formula; space group; case; method; remark; result; experimental value
lithium copper indium selenide (LiCuIn2Se4); #82; neutral Cu-on-In antisite (site 2 of 2), 32-atom cell, from the pure elements; PBEsol+D3; doubtful: it includes the strain energy of another functional's geometry; formation energy 2.6 eV; -
Co-Rh-Al compound CoRhAl2; #123; (110) face, 4.2 Å film; PBE; -; surface formation energy 2.1 J/m^2; -
barium aluminum silicide (BaAlSi); #187; -; r2SCAN; -; "cell parameter a 4.304 angstrom; unit cell dimension c 5.202 angstrom; density 3.828 g cm⁻³; average nearest-neighbor distance 2.856 angstrom; avg. distance from Si to its 3 NNs 2.485 angstrom"; -
ordered W0.5Mo0.5N; #156; -; PBEsol; -; density of electronic states g(E) within roughly 0.4 eV on either side of the Fermi level 0.369 states/eV per atom; -
ordered TiSTe0.25Se0.75; -; two-dimensional structure; PBEsol; -; theoretical energy gap between occupied and unoccupied states 0.000 eV; -
strontium calcium bismuth oxide (Sr2Ca2Bi2O); #44; (100) face, 9.6 Å film; PBEsol; -; surface formation energy 0.7 J/m^2; -
zirconium tin sulfide (ZrSnS4); #10; -; MACE-MPA-0+D3(BJ) (machine-learned potential); without LO-TO splitting; highest optical phonon frequency at Γ 323 cm⁻¹; -
Sc-Zn compound ScZn3; #194; -; PET-MAD-S 1.6 (machine-learned potential); -; atomic volume 16 A^3/atom; -
chromium niobium carbide (CrNbC2); -; (11-20)-oriented film, about 7 Å thick (on the ordered crystal's own axes), with Al for the outermost Cr; r2SCAN; doubtful; work function Φ 3.8 eV; -
ordered CdTe0.5Se0.5; #115; -; PBEsol; -; "highest Γ-point phonon frequency of the simulation cell 173.3 cm⁻¹; E_mix (ref. CdTe and CdSe, both F-43m) 13.54 meV atom⁻¹"; -
Li-Pd-Ga compound LiPdGa2; #225; (110) face, 4.4 Å film; rev-vdW-DF2; -; density of electronic states g(E) within roughly 0.2 eV on either side of the Fermi level 0.350 states/eV per atom; -
CdS (cadmium monosulfide); -; (11-20)-oriented film, about 8 Å thick; HSE06@PBE; -; ionization potential (IP) 6.8 eV; -
Bi2Te3 (dibismuth tritelluride); #166; two-dimensional structure, 2 layers; MS2; -; electron affinity (EA) 4.5 eV; Bi2Te3 (R-3m): electron affinity 5.2 eV
Mg-Ag compound MgAg2; #12; neutral Ag vacancy (site 2 of 3), 36-atom cell; AM05; -; density of electronic states g(E) within roughly 0.4 eV on either side of the Fermi level 0.312 states/eV per atom; -
vanadium cobalt silicide (VCoSi); #216; -; MACE-MPA-0 (machine-learned potential); -; incompressibility 193 GPa; -
(11-20) B2NP surface; #160; 7.3 Å film; vdW-DF2; -; electron affinity (EA) 4.8 eV; -